First-principles data

PBEsol on HSE06 geometries gives Y on C's site in C (Fd-3m) (charge +2, spin 3/2, about C3v symmetry, nucleus: C with 3 C at 1.50 Å and 1 Y at 2.05 Å, 3.13 Å from the atom with the most spin) (remark: the ground state is unsure) an isotropic ¹³C hyperfine coupling constant of 5.30 MHz, a dipolar part of the ¹³C hyperfine interaction, (A∥ − A_iso)/2 of 8.38 MHz and a Voronoi spin population of the atom of 0.215 electrons.

PBEsol on HSE06 geometries gives a manganese atom occupying a silicon lattice site in 3C-carborundum (F-43m) (3C polytype, charge -2, spin 5/2, about Td symmetry, nucleus: C with 4 Si at 1.88 to 1.89 Å, 5.66 Å from the atom with the most spin, mean of 4 alike) an isotropic ¹³C hyperfine coupling constant of 1.72 MHz, a dipolar part of the ¹³C hyperfine interaction, (A∥ − A_iso)/2 of 0.07 MHz and a Voronoi spin population of the atom of 0.003 electrons.